Computed values

Compound; Symmetry; experiment; Functional; Result
WO3; P2_1/c, No. 14; WO3 (phase not stated): electronic permittivity 5 (298 K, evaporated film); r²SCAN+U; "electronic permittivity 5.18; lowest optical vibration at Γ 44 cm⁻¹; highest vibration at Γ, with the longitudinal shift 1075 cm⁻¹; lowest polar vibration 69 cm⁻¹; static birefringence 7.85"
Si16C17; P31m; -; r²SCAN; "electronic permittivity 6.66; lowest optical vibration at Γ 86 cm⁻¹; highest vibration at Γ, with the longitudinal shift 981 cm⁻¹; mean frequency of the polar vibrations 804 cm⁻¹"
Cu3Nb2O8; P-1, No. 2; -; HSE06, on the structure from r²SCAN+U; electronic permittivity 4.76
Sc10TaNb9O40; C2; -; r²SCAN; "electronic permittivity 5.16; lowest optical vibration at Γ 87 cm⁻¹; highest vibration at Γ, with the longitudinal shift 835 cm⁻¹; mean frequency of the polar vibrations 114 cm⁻¹"
GeSi2O6; C2/c, No. 15; -; r²SCAN; "electronic permittivity 2.55; lowest optical vibration at Γ 70 cm⁻¹; highest vibration at Γ, with the longitudinal shift 1193 cm⁻¹"
ScGa7N8; Cm; -; r²SCAN; "electronic permittivity 5.61; lowest optical vibration at Γ 135 cm⁻¹; highest vibration at Γ, with the longitudinal shift 740 cm⁻¹; mean frequency of the polar vibrations 531 cm⁻¹"
NiNbSbO6; P-421m; -; HSE06, on the structure from r²SCAN+U; electronic permittivity 4.75
CsCdP7; R3; -; r²SCANh; "electronic permittivity 4.73; lowest optical vibration at Γ -25 cm⁻¹; highest vibration at Γ, with the longitudinal shift 474 cm⁻¹"
Mg4As2Te; Fd-3m; -; HSEsol; "electronic permittivity 6.63; lowest optical vibration at Γ 50 cm⁻¹; highest vibration at Γ, with the longitudinal shift 342 cm⁻¹"
NaBiS2; C2/c; -; r²SCAN; "electronic permittivity 9.44; lowest optical vibration at Γ 52 cm⁻¹; highest vibration at Γ, with the longitudinal shift 288 cm⁻¹; mean frequency of the polar vibrations 107 cm⁻¹"
Mg4Al11Ge4BN20; P1, No. 1; -; r²SCAN; "electronic permittivity 4.44; lowest optical vibration at Γ 117 cm⁻¹; highest vibration at Γ, with the longitudinal shift 921 cm⁻¹"
Ba2Zn5O7; Cmc2_1, No. 36; -; r²SCAN; "electronic permittivity 4.20; lowest optical vibration at Γ 35 cm⁻¹; highest vibration at Γ, with the longitudinal shift 663 cm⁻¹; mean frequency of the polar vibrations 194 cm⁻¹"